First-principles data

α-MgSO4 / r2SCAN, of the electrons alone, at long wavelengths / n 1.583 / double refraction 0.013 [experiment: refractive index = 1.56 (orthorhombic, at 589 nm, single value)]
Y2OS2 (P21/c) / r2SCAN, of the electrons alone, at long wavelengths / n 2.395 / double refraction 0.082
Sr2HfTiO6 (P21/c) / r2SCAN, of the electrons alone, at long wavelengths / n 2.180 / double refraction 0.009
Re3SnAs6 (Cmce) / r2SCAN, of the electrons alone, at long wavelengths / n 4.759 / double refraction 0.048